Simulation summary

At the harmonic transition-state theory on r2SCAN+rVV10//rev-vdW-DF2 level, the reaction Al(CH3)3* → Al(CH3)2* + CH3* on Al/Sc-terminated Al3Sc(111) precovered with 7.7 Br per nm² (1.16 nm² cell) (remark: the same calculation in rev-vdW-DF2 missed its lab check on clean surfaces' barriers; may be too fast, as any rise to the separated fragments isn't counted) shows a log10 of the forward rate constant in s⁻¹ (200 °C) of -7.7, a log10 of the forward rate constant in s⁻¹ (300 °C) of -4.7, a log10 of the forward rate constant in s⁻¹ (400 °C) of -2.6 and a log10 of the reaction probability per collision from the gas (300 °C, if the layer doesn't block it) of -16.9. At the DD-r2SCAN level, a Bi_Sn center in cassiterite (SnO2) (most stable geometry for each charge state) (remark: not checked against measurements) shows a transition level above valence band (+1/0) of 3.16 eV, a pressure coefficient of the transition level's height above the valence band (+1/0) of 38 meV/GPa and a pressure coefficient of the transition level's depth below the conduction band (+1/0) of 15 meV/GPa.